Simulation summary

When Nb(NtBu)(NEt2)3 adsorbed on α-cristobalite SiO2(101) with 4.9 single silanols per nm² (adsorbed without dissociation, 0.61/nm²) is calculated with r2SCAN+rVV10 (remark: at best metastable, as a reacted form is lower in r2SCAN+rVV10), the shortest hydrogen bond (O-H···N, from the surface's H to the acceptor) is 1.60 Å, the largest change in Nb-N bond length on adsorption is 0.076 Å, the largest change in C-N bond length on adsorption is 0.021 Å and the largest change in C-C bond length on adsorption is -0.010 Å.
When HNEt2 adsorbed on hydroxylated α-Al2O3(0001), with 15.3 bridging OH per nm² (coverage 0.73 per nm², intact) is calculated with r2SCAN+rVV10, the shortest hydrogen bond (O-H···N, from the surface's H to the acceptor) is 1.96 Å, the largest change in C-H bond length on adsorption is -0.012 Å and the largest change in C-N bond length on adsorption is 0.010 Å.
We ran r2SCAN+rVV10 on SiH3(NMe2) adsorbed on β-Si3N4(0001) with 6.0 OH and 6.0 NH per nm² (coverage 0.67 per nm², intact) (remark: the surface is metastable, as it has a lower form) and found that its shortest hydrogen bond (O-H···N, from the surface's H to the acceptor) is 1.64 Å, its largest change in Si-N bond length on adsorption is 0.034 Å and its largest change in C-N bond length on adsorption is 0.020 Å.
When pyridine adsorbed on TiN(111), with a full layer of O in the places of the next N, and H on one O in three (adsorbed without dissociation, 1.08/nm²) is calculated with r2SCAN+rVV10 (remark: an idealized termination), the shortest hydrogen bond (O-H···N, from the surface's H to the acceptor) is 1.63 Å.